Simulation summary

r²SCAN gives a Co4GaRu(001) slab [C2/m, #12] a surface energy γ of 2.07 J m-2.
r²SCAN gives a MnMoZr(013) slab [Imma, #74] a surface energy γ of 2.29 J m-2.
r2SCAN+rVV10 gives a LaPtSr(101) slab [Pnma, #62] a surface energy γ of 0.76 J m-2.
DFT-LDA gives a Ti2Zr(0001) slab [P6/mmm, #191] a surface energy γ of 2.21 J m-2.